We ran HSE on carbon interstitial migration in hafnon (HfSiO4) (path: the lowest for long-range travel along one line, charge -2) (remark: not checked against measurements) and found that its diffusion barrier is 1.42 eV.
When SiOBr⁻ formation by electron attachment to gas-phase SiOClBr with loss of a neutral chlorine atom is calculated with CCSD(T)//ωB97X-D3(BJ) (remark: not checked against measurements), the thermochemical reaction threshold ΔE(0 K) is 0.95 eV.
When an isolated Ru adatom on a pseudomorphic Ta monolayer on W(110) is calculated with r²SCAN+rVV10 (remark: this method missed its lab check on metal adatoms; the added element's arrangement is assumed), the atomic adsorption energy with respect to the isolated atom (negative means binding) is -6.578 eV.
We ran PBEsol + transition-state theory with r²SCAN vibrations on interstitial Al in Al3V (space group I4/mmm) (D022 structure) (remark: the same calculation in r2SCAN missed its lab check on diffusion in compounds) and found that its log10 D_defect (cm²/s) at 300 °C, in-plane (⊥ c) is -8.3.
When interstitial O in a stack of amorphous HfO2 and amorphous SiO2 between TiN(001) electrodes with 1.7 more O per nm² (2.0 Å from the electrode's outer plane at interface 1 (with the amorphous HfO2), 8.6×10¹³ per cm²) is calculated with r²SCAN (remark: one site in one model; the defect moves or rebonds away from this site; includes a wider rearrangement of the stack; not checked against measurements), the formation energy with E_F at the electrode Fermi level, relative to O2 molecules is -4.69 eV.
We ran GGA-PBEsol on Ca-doped, O-deficient tetragonal ZrO2 (P42/nmc) with Ca on 3.12% of cation sites and compensating vacancies on 1.56% of O sites (epitaxially strained to the (001) plane of the polar phase at -3% biaxial strain, in its own lowest-energy orientation, single Zr31CaO63 SQS) (remark: not checked against measurements) and found that its mean electronic dielectric constant is 5.51.
When an O atom (neighbours In at 2.10 Å (which has 4 O), In at 2.20 Å (6 O), In at 2.21 Å (5 O), In at 2.29 Å (6 O); 3.2 Å from the defect) at an O vacancy (charge +1; the missing O was bonded to 3 In; nearest metals In at 1.9 Å, In at 2.1 Å, In at 2.2 Å, Zn at 3.5 Å and Zn at 3.6 Å) in amorphous In-Zn oxide (In:Zn = 2:1) is calculated with HSE06 on r²SCAN geometries (remark: a learned potential made the glass; the structure isn't a minimum in HSE06; it may ionize in a larger cell; this form is never the stable one in HSE06), the local s spin magnetization inside the PAW sphere is 0.006 electrons and the p-projected spin density integrated over the atomic PAW sphere is 0.048 electrons.
We ran r²SCAN-D4/SMD//B3LYP-D4 with no outer waters on the aqueous conversion of [MoF3(OH)2(H2O)]⁻ (distorted octahedral, triplet) to [MoOF3(H2O)2]⁻ (octahedral, singlet) (reaction balanced with liquid water) (remark: not checked against measurements) and found that its standard Gibbs energy change (ΔG°, 25 °C) is 77.1 kJ mol⁻¹.
We ran r²SCAN + Boltzmann transport with a constant mean free path on cubic YAl (space group No. 221) (r2SCAN-relaxed structure) (remark: this method missed its lab check) and found that its low-field Hall coefficient R_0 at T = 295 K is -4.34 ×10⁻¹⁰ m³/C.
When CH3C(CH)O on Al/Rh-terminated RhAl(110) is calculated with rev-vdW-DF2, the Bader charge on the adsorbate (net) is -1.22 e, the Δφ on adsorption at 1.01 nm² per adsorbate is -0.56 eV and the highest-frequency harmonic mode of the adsorbate is 3048 cm-1.
We ran r²SCAN-D4//ωB97X-D3(BJ) on the gas-phase dissociative ionization e⁻ + Ru(C4H6)(CO)2 → Ru(CO)2 + 1,3-C4H6⁺ + 2 e⁻ (ligand: butadiene) (remark: not checked against measurements) and found that its thermochemical reaction threshold ΔE(0 K) is 11.40 eV.
We ran r²SCAN on Ge migration by the interstitial mechanism in HfZrO4 (space group Pc) (an ordered alloy, path: the lowest for long-range travel along one line, charge +4) (remark: not checked against measurements) and found that its diffusion barrier is 2.42 eV.